* Hf<sub>2</sub>TiS<sub>3</sub>Se<sub>3</sub> (P3m1): SCAN (remark: doubtful: it includes the strain energy of another functional's geometry) ΔE<sub>f</sub> -1.54 eV/atom
* ordered In<sub>0.5</sub>Ga<sub>0.5</sub>P<sub>0.25</sub>Sb<sub>0.25</sub>As<sub>0.5</sub> (Pm): HSE ΔE<sub>f</sub> -0.32 eV/atom
* Sr₄As₂BrI (#166): HSE ΔE<sub>f</sub> -1.71 eV/atom
* NbTi<sub>3</sub> (I4/mmm): r²SCAN ΔE<sub>f</sub> 0.09 eV/atom
* CaLi<sub>2</sub>AlS<sub>4</sub> (I-42m): HSE (remark: doubtful: it includes the strain energy of another functional's geometry) ΔE<sub>f</sub> -1.32 eV/atom
* Ni<sub>3</sub>Cu<sub>2</sub>Ge (Cmmm): MACE-MPA-0 (machine-learned potential) ΔE<sub>f</sub> -0.13 eV/atom
* Ca<sub>2</sub>Ta<sub>2</sub>O<sub>7</sub> (C2/m): MACE-MPA-0+D3(BJ) (machine-learned potential) ΔE<sub>f</sub> -3.23 eV/atom
* HfPt<sub>2</sub>Cu (I4/mmm): r²SCAN ΔE<sub>f</sub> -0.92 eV/atom
* half-Heusler ZrPdGe: AM05 ΔE<sub>f</sub> -0.81 eV/atom
* Sc2TeSe (R-3m): SCAN ΔE<sub>f</sub> -1.51 eV/atom
* Hf<sub>4</sub>Ir<sub>4</sub>Bi<sub>3</sub>Sb (P-43m): HSE ΔE<sub>f</sub> -0.90 eV/atom
* ordered LaSc<sub>2</sub>In<sub>1.5</sub>Ga<sub>1.5</sub> (I4/mmm): r²SCAN ΔE<sub>f</sub> -0.58 eV/atom
* Cs<sub>2</sub>Pt (Fm-3m): HSE ΔE<sub>f</sub> -0.06 eV/atom
* Sn<sub>7</sub>C<sub>3</sub> (Imm2): GGA-PBEsol ΔE<sub>f</sub> 0.63 eV/atom
* RbBa<sub>2</sub>AgBr<sub>6</sub> (R3): GGA-PBEsol ΔE<sub>f</sub> -1.81 eV/atom
* Ta<sub>2</sub>NiIrPt<sub>2</sub>Zn<sub>2</sub> (C222): r²SCAN-L (remark: doubtful: it includes the strain energy of another functional's geometry) ΔE<sub>f</sub> -0.47 eV/atom
* IrBiP (P21/c): r²SCAN ΔE<sub>f</sub> -0.44 eV/atom
* Pb<sub>3</sub>HgS<sub>2</sub>Se<sub>2</sub> (R3m): r²SCAN ΔE<sub>f</sub> -0.52 eV/atom
* SrZn<sub>2</sub>P (I-4m2): HSE (remark: doubtful: it includes the strain energy of another functional's geometry) ΔE<sub>f</sub> -0.45 eV/atom
* K<sub>2</sub>AcSbS<sub>4</sub> (P2/m): r²SCAN ΔE<sub>f</sub> -1.49 eV/atom
* AgAlSeS (I2<sub>1</sub>2<sub>1</sub>2<sub>1</sub>): rMS-RPBEl ΔE<sub>f</sub> -0.63 eV/atom
* Ta<sub>3</sub>MoGeP<sub>3</sub> (Amm2): HSE (remark: doubtful: it includes the strain energy of another functional's geometry) ΔE<sub>f</sub> -0.78 eV/atom
* La<sub>2</sub>PdCu (P4/mmm): HSE ΔE<sub>f</sub> -0.51 eV/atom
* Sn<sub>6</sub>As<sub>5</sub>P (Cm): rVV10 ΔE<sub>f</sub> -0.04 eV/atom